[harmonic transition-state theory on rev-vdW-DF2] elementary step CH2CH(CH2)NH* + * → CH2CH(CH2)N* + H* on NiAl(100) with Al termination (remark: this method missed its lab check on barriers): log10 kf(200 °C) in s⁻¹ = -2.7, log10 kf(300 °C) in s⁻¹ = 0.1, log10 kf(400 °C) in s⁻¹ = 2.1, log10 of the reverse rate coefficient in s⁻¹ per surface site at 300 °C, for unit coverages of the reacting species = 1.1
[r2SCAN with HSE06 band edges] rhombohedral BaTiO3, point defect Mg_Ba (remark: the carriers may be the host's own; a charge may not be stable; a further charge may be stable): highest stable charge q = 2 e
[HSE06 ΔSCF on r2SCAN geometries] wurtzite AlN in P63mc, Pd on Al's site, charge -3, atom: Al with 4 N at 1.84 to 1.98 Å and 1 Pd at 2.58 Å, 2.6 Å from the defect (remark: such values missed their lab check, which had only other elements): Al 2p core-level shift relative to the perfect crystal = -1.62 eV
[rev-vdW-DF2] O2 adsorbed on Ru(10-15) precovered with 1.8 (Cp) per nm², 1.69 nm² cell (remark: the program warned about an electronic state; an adsorbed state may be short-lived; only a state on top of the layer, and a chemisorbed one may have been missed; it may split as it lands): intramolecular O–O bond length of the adsorbed species = 1.24 Å
[LC-ωPBE-D3(BJ)/SMD//B3LYP-D4] the aqueous cleavage of the Si-O bond of SiF3-OSi(OH)3 (a cluster model of SiO2) by HF, 6 further explicit waters, etchant at 1 mol/L, associative path (remark: this method missed its lab check; the change with temperature is unreliable): log10 of the pseudo-first-order Eyring rate constant per bond in s⁻¹ at 80 °C and 1 mol/L etchant = 6.6
[PBEsol] polar orthorhombic (Pca21) Hf0.5Zr0.5O2, (011) film at +1% biaxial strain, one quasi-random Hf16Zr16O64 cell, uniform polarization reversal with oxygen crossing the cation planes, through Pbcm (remark: the same calculation in r2SCAN+rVV10 missed its lab check; real films switch at far lower fields): intrinsic coercive field from the maximum slope of the switching path, forward = 15.9 MV/cm, ideal coercive field from the steepest point of the switching energy profile, backward = 16.0 MV/cm
[rev-vdW-DF2] solid In2(C4H7O3)2(Me)4 (C4H7O3 has SMILES COC(=O)C(C)[O-]), molecular crystal, space group P21 (remark: this method missed its lab check on differences between like compounds; melting and decomposition are ignored; this method overstates metal-organics' vapor pressures, on average over tenfold; this functional's sublimation energies depend on the pseudopotentials): log10 of the vapor pressure in Pa at 25 °C = -2.6, log10 of the vapor pressure in Pa at 50 °C = -0.8, log10 of the vapor pressure in Pa at 100 °C = 2.0, log10 of the vapor pressure in Pa at 150 °C = 4.1, subl. temp. (VP = 1 mmHg) = 375 K
[optB88-vdW//rev-vdW-DF2] Rh(EtCp)(cod) adsorbed on Rh(211) precovered with 7.9 O per nm², 1.78 nm² cell, cod: 1,5-cyclooctadiene (remark: the same calculation in rev-vdW-DF2 missed its lab check on clean surfaces; an adsorbate's ring lies on the surface, and has nearly left its metal; an adsorbed state may be short-lived; the clean surface was searched harder than the layer; it binds differently on the clean surface): shift in adsorption energy vs. the clean surface (positive if weaker) = 1.33 eV